Calculations on Mn6O (P-31m) (+1% uniaxial strain along [0001]) with DFT (PBEsol) yield an a-axis length of 4.480 Å, a lattice parameter c of 3.962 Å, a density ρ of 8.332 g/cm3, an average distance from each atom to its closest neighbor of 1.920 Å, a shortest O–neighbor distance in the first coordination shell of 1.920 Å and a distance from oxygen to the furthest atom in its first coordination sphere of 1.920 Å.
Calculations on a freestanding sheet of MoWTe4 with hybrid DFT (HSE06) yield an EA of 3.5 eV.